First-principles data

DFT (PBEsol) gives Ru [Fm-3m] (under a constant hydrostatic pressure of 4 GPa, in tension along [100], other stresses relaxed, stress and strain counted from the hydrostatic state) a σ_true at 1% tensile strain of 3.53 GPa, a σ_true at 2.5% tensile strain of 8.72 GPa and a σ_true at 5% tensile strain of 17.8 GPa.
DFT (PBEsol) gives NbAl₃ (niobium trialuminide) [I4/mmm] (D022 structure, in tension along [001], other stresses relaxed) a σ_true at 15% tensile strain of 27.4 GPa.
DFT (PBEsol) predicts that ordered Ru-for-Mo substitution (1 per 16 Mo sites) in Mo (molybdenum) [Im3̄m] (neutral Mo15Ru cell of symmetry Pm-3m, in tension along [100], other stresses relaxed) has a σ_true at 1% tensile strain of 3.71 GPa, a σ_true at 2.5% tensile strain of 8.87 GPa, a σ_true at 5% tensile strain of 16.4 GPa, a σ_true at 7.5% tensile strain of 21.8 GPa, a σ_true at 10% tensile strain of 25.3 GPa and a σ_true at 11.2% tensile strain of 26.0 GPa.
RPBE gives an ordered substitutional alloy with V occupying 1/16 of the W sites in W (tungsten) [Im3̄m] (neutral W15V cell of symmetry Pm-3m, in tension along [100], other stresses relaxed) a σ_true at 15% tensile strain of 28.0 GPa, a σ_true at 17.5% tensile strain of 28.0 GPa and a σ_true at 20% tensile strain of 26.0 GPa.